Computed values

formula, space group, system, functional, result
YCoC(101), P42/mmc, -, DFT-r2SCAN, work function 2.96 eV
RbGaSb4, Pnma, temperature: 300, r2SCAN+rVV10, c-axis lattice thermal conductivity at 300 K from the Boltzmann transport equation with r2SCAN 0.73 W/m-K
AgZn2GaSe4, I-4, carriers: electrons, "full matrix elements in PBEsol, on HSE06's bands", mobility of electrons from a full-matrix-element calculation 1200 cm² V⁻¹ s⁻¹
MgSc2Hf2TiN6, C2/m, -, DFT-r2SCAN, polarization contrast in reflectance at 555 nm 7 points